Simulation summary

| formula | system | theory | remark | shortest bond length Ir-Ir [Å] | longest bond length Ir-Ir [Å] | bond length Ir-Cl (to the adsorbate) [Å] |
|---|---|---|---|---|---|---|
| Ir(111) surface with a 1/4 ML (2×2) oxygen overlayer in fcc hollow sites | surface Ir atom (bonded to 9 Ir, and to Cl of the adsorbate; 1.2 Å below the adsorbate-free surface's top heavy atom) beside intact adsorbed HCl, surface concentration Γ = 0.98 nm⁻² | r2SCAN+rVV10 | at best metastable, as a reacted form is lower | 2.71 | 2.73 | 2.54 |